C diffusing along the (10-13)[1-210] STGB of hcp Ru by r²SCAN (remark: this method missed its lab check) → ΔE for moving the solute from its most stable bulk Ru site to the segregation site (negative = downhill) -1.33 eV